Computed values

Task: estimate the transition-state theory on optB88-vdW//r²SCAN+rVV10 (no better than guessing on published processes) result for the initial uptake of Mo(C6H6)2 with no inhibitor on bare Mo(110) versus hydroxylated monoclinic ZrO2(-111), with 4.5 bridging OH per nm² (precursor at 10 Pa) (remark: r2SCAN+rVV10 missed its lab check on sticking probabilities; first steps on ideal surfaces, not a film's selectivity; this approach missed its lab check on selectivity; uptake on Mo(110) may be too high; uptake on ZrO2 is rough).
Answer: log10[uptake rate on Mo(110) / uptake rate on ZrO2] at 150 °C 20.0, log10[uptake rate on Mo(110) / uptake rate on ZrO2] at 250 °C 17.0 and log10[uptake rate on Mo(110) / uptake rate on ZrO2] at 350 °C 15.0